{"formula": "Ba2RhPdGa", "sg": "P4/nmm, No. 129", "case": "neutral V_Ga defect, cell size N_atoms = 30", "xc": "r²SCAN", "density of states N(E) averaged over approximately E_F ± 0.4 eV [states/eV per atom]": 0.457}
{"formula": "AuAg3", "sg": "Cmcm", "xc": "EAM (force field)", "cell volume per atom [A^3/atom]": 17}
{"formula": "Ag7Cu2", "sg": "C2/m, No. 12", "case": "(100) surface, 8.6 Å thick layer", "xc": "GGA-PBEsol", "specific surface energy [J m-2]": 1.4}
{"formula": "chalcopyrite AgGaSe2", "case": "Au_Ga defect, 1 out of 8", "xc": "r²SCAN", "remark": "doubtful: the moment doesn't fit the electron count, so bands are partly filled on this k-mesh", "net spin magnetic moment per cell [μB]": 0.586, "highest spin moment of any atom [μB]": 0.065}
{"formula": "AgSbF6", "sg": "Fm-3m, No. 225", "xc": "SevenNet-0 (machine-learned potential)", "formation energy [eV per atom]": -2.0}
{"formula": "YNiGe2", "sg": "Cmcm, No. 63", "case": "(001) surface, 4.1 Å thick layer", "xc": "LDA", "vacuum work function [eV]": 4.4}
{"formula": "Ba3Hf2O7", "sg": "I4/mmm", "case": "Ca substituting for Ba (9-fold site), 1 in 6", "xc": "SOGGA11", "computed largest E_g near the Fermi energy [eV]": 3.900, "computed energy gap between occupied and unoccupied states [eV]": 3.900}
{"formula": "LaMn2BSi2", "sg": "P4/mmm", "case": "N substituting for B, 1 in 4", "xc": "HSE06", "remark": "doubtful: the cells may be in different spin or electronic states, so their differences needn't come from the stated change", "spin polarization near the Fermi level [%]": 8.93, "net spin magnetic moment per cell [μB]": 24.3, "highest spin moment of any atom [μB]": 3.357}
{"formula": "La2Ir4Sn3Ge", "sg": "P-4m2, No. 115", "xc": "r²SCAN", "unit-cell edge length a [angstrom]": 4.455, "cell length c [angstrom]": 10.69}
{"formula": "Ge4Si5C3", "sg": "P3m1, No. 156", "case": "Sb_Ge defect (site 1 of 4), 1 out of 12", "xc": "r²SCAN+SOC", "density of states N(E) averaged over approximately E_F ± 0.4 eV [states/eV per atom]": 0.116}
{"formula": "YPt2Cu", "sg": "I4/mmm, No. 139", "case": "(100) surface, 6.1 Å thick layer", "xc": "HSE03", "computed E_g [eV]": 0.0}
{"formula": "Ti3C", "sg": "Immm, No. 71", "case": "(100) surface, 9.1 Å thick layer", "xc": "PBEsol+DMFT", "largest paramagnetic-state d-shell local moment at long times [μB]": 0.290, "maximum short-time (τ = 0) d-shell moment [μB]": 1.682, "quasiparticle mass enhancement": 1.240}
{"formula": "Sc4SbTe3", "sg": "I4/mmm, No. 139", "case": "(100) surface, 11.6 Å thick layer", "xc": "r²SCAN+SOC", "remark": "doubtful: it includes the strain energy of another functional's geometry", "specific surface energy [J m-2]": 0.4}
{"formula": "Au5SnAs2", "sg": "Immm, No. 71", "xc": "mBEEF", "remark": "doubtful: it includes the strain energy of another functional's geometry", "formation energy [eV per atom]": 0.0}
{"formula": "Sc2TeSe", "sg": "P63/mmc", "case": "(11-20) surface, 5.8 Å film", "xc": "r²SCAN", "vacuum work function [eV]": 3.2}
{"formula": "PtNi2Sn4", "sg": "R-3m, No. 166", "xc": "HSE06", "remark": "doubtful: it includes the strain energy of another functional's geometry", "formation energy [eV per atom]": -0.4}
{"formula": "ScCuGa2", "sg": "Cmcm, No. 63", "xc": "HSE06", "remark": "doubtful: it includes the strain energy of another functional's geometry", "formation energy [eV per atom]": -0.5}
{"formula": "rock-salt ScAs", "case": "(001) surface, 13.5 Å thick layer", "xc": "r²SCAN", "specific surface energy [J m-2]": 0.7}
{"formula": "Sr2Ni4Mg3Zn3", "sg": "Cmmm, No. 65", "xc": "PET-OMat-S (machine-learned potential)", "Debye characteristic temperature from elastic data [K]": 309.6}
{"formula": "NbIr", "sg": "P4/mmm, No. 123", "case": "Sc_Nb defect, 1 out of 16", "xc": "HSE03", "density of states N(E) averaged over approximately E_F ± 0.4 eV [states/eV per atom]": 0.705}
{"formula": "ZrNi2Si2", "sg": "P4/nmm, No. 129", "xc": "r²SCAN", "unit-cell edge length a [angstrom]": 3.824, "cell length c [angstrom]": 9.232, "density ρ [g/cm3]": 6.513, "mean NN distance [angstrom]": 2.374, "minimum nearest-neighbour distance [angstrom]": 2.220}
{"formula": "PtRh3Al4", "sg": "Im-3m, No. 229", "xc": "RPA@r²SCAN", "remark": "doubtful: the cell and its end members may not have kept one structure", "alloy formation enthalpy from the Pm-3m parent compounds RhAl and PtAl [meV/atom]": 28.49}
{"formula": "V3CoGaSe8", "sg": "R3m", "case": "neutral Ga-on-Se antisite (next to 1 Co, 1 Ga and 2 V), 26-atom cell, from the pure elements", "xc": "r²SCAN", "remark": "doubtful", "formation enthalpy [eV]": 2.0}
{"formula": "scheelite-type GdVO4", "case": "(001) surface, 11.3 Å thick layer", "xc": "HSE12s", "magnetization M [μB/atom]": 1.2}
{"formula": "V3Mo5", "sg": "P4/mmm, No. 123", "xc": "r²SCAN", "unit-cell edge length a [angstrom]": 3.085, "cell length c [angstrom]": 12.32}
{"formula": "Pb3SnS4", "sg": "P21/m", "case": "(010) surface, 10.3 Å film", "xc": "r²SCAN+rVV10", "ionisation energy [eV]": 4.5}
{"formula": "BaTeS3", "sg": "Pnma", "case": "(001) surface, 5.5 Å film", "xc": "WC", "remark": "doubtful: it includes the strain energy of another functional's geometry", "specific surface energy [J m-2]": 0.3}
{"formula": "TaTi2Si3", "sg": "P2/m", "case": "(100) surface, 8.4 Å film", "xc": "r²SCAN", "vacuum work function [eV]": 3.6}
{"formula": "Ti3CuGa3", "sg": "C2/m, No. 12", "case": "(001) surface, 13.4 Å thick layer", "xc": "LDA", "computed E_g [eV]": 0.0}
{"formula": "B4CO4", "sg": "I-4, No. 82", "case": "(110) surface, 8.1 Å thick layer", "xc": "r²SCAN+D4", "specific surface energy [J m-2]": 1.4}
{"formula": "CdZn3S3Se", "sg": "P3m1", "case": "neutral Cd-on-Zn antisite (next to 1 S and 3 Se), 32-atom cell, from the pure elements", "xc": "LAK", "remark": "doubtful: it includes the strain energy of another functional's geometry", "formation enthalpy [eV]": 0.8}
{"formula": "Y3Ni8Ag", "sg": "R3m, No. 160", "case": "Sr_Y defect (next to 12 Ni and 4 Y), 1 out of 9", "xc": "HSE06", "density of states N(E) averaged over approximately E_F ± 0.4 eV [states/eV per atom]": 0.511}